Calculated properties

With HISS+SOC, we obtain for the hexagonal SrZnGa(11-20) surface in P63/mmc (6.8 Å slab) a theoretical band gap Eg of 0.00 eV.
With HISS, we obtain for the tetragonal Ti2IrSi2(1 0 0) surface in P4/mbm (12.2 Å slab) a theoretical band gap Eg of 0.00 eV.
With HSE06, we obtain for trigonal SrCaNi3 in P3m1 a theoretical band gap Eg of 0.00 eV.
Calculations on the monoclinic Y2CrMnO6(0 1 0) surface in P21/c (11.3 Å slab) with HSEsol (remark: not the ground state) yield a theoretical band gap Eg of 2.42 eV.
Calculations on the tetragonal Ca4FeO5(1 0 0) surface in I4/m (3.7 Å slab) with PBEsol+DMFT yield a theoretical band gap Eg of 2.04 eV.
With r2SCAN, we obtain for a nanosheet of monoclinic Mo2S2SeTe in Pm (3-layer slab) a theoretical band gap Eg of 0.22 eV.
With HISS, we obtain for the (110) surface of NbPdGa in I4mm (12.3 Å film) a theoretical band gap Eg of 0.00 eV.
With HSE06, we obtain for the tetragonal Sc3RhAu2(1 0 1) surface in P4/mmm (9.4 Å slab) a theoretical band gap Eg of 0.00 eV.
Calculations on orthorhombic ordered Sn0.5Si0.5O2 in C2221 with HSEsol yield a theoretical band gap Eg of 4.77 eV.
Calculations on tetragonal TmNi2P2 in I4/mmm with HSE06 yield a theoretical band gap Eg of 0.00 eV.
Calculations on CaBiO2I in Cmcm with r2SCAN50 yield a theoretical band gap Eg of 6.33 eV.
Calculations on the monoclinic Zr3InC(1 0 0) surface in C2/m (9.7 Å slab) with HSE06 yield a theoretical band gap Eg of 0.00 eV.
With HSE06, we obtain for orthorhombic LaInOSe2 in Aem2 a theoretical band gap Eg of 1.97 eV.
With HSEsol, we obtain for CsCl-type DyAl a theoretical band gap Eg of 0.00 eV.
Calculations on the monoclinic ordered WGe0.5Si1.5(0 1 0) surface in P21/m (9.1 Å slab) with HSE06 yield a theoretical band gap Eg of 0.00 eV.
Calculations on the hexagonal HfV6Ge6(10-11) surface in P6/mmm (3.9 Å slab) with HSE06 yield a theoretical band gap Eg of 0.00 eV.